Ge3C in P-4m2; DFT-LDA; density of states within about 0.4 eV of the Fermi energy: 0.109 states/eV per atom